r²SCAN gives Y6Fe2Au [Immm, No. 71] a magnetization M of 0.00 μB per atom. r2SCAN+U predicts that orthoferrite SmFeO3 [Pnma, No. 62] has an electron DOS effective mass of 3.5 m₀, an effective density of states for electrons at room temperature of 1.6e+20 cm⁻³, a gap to the next-higher conduction band in the same spin channel of 0.01 eV, a m_h* of 1.9 m₀, a hole density-of-states effective mass of 2.1 m₀ and a 300 K effective density of valence-band states N_V of 7.5e+19 cm⁻³. r²SCAN gives Pb2In(PO4)(P2O7) [P21/c, No. 14] a nearest-neighbour bond length d(P–O) of 1.50 angstrom, a nearest-neighbour bond length d(In–O) of 2.11 angstrom and a nearest-neighbour bond length d(Pb–O) of 2.38 angstrom. r²SCAN gives Ca2NiIrSb2 [Ibam, No. 72] a size of the Ni NMR quadrupolar coupling C_Q of 15.7 MHz, a highest ν_NQR(Ni) of 8.09 MHz, a Sb-site V_zz of -7.94 ×10²¹ V/m², an electric field gradient asymmetry η at the antimony nucleus of 0.13, a size of the Sb NMR quadrupolar coupling C_Q of 104 MHz and a highest ν_NQR(Sb) of 31.2 MHz.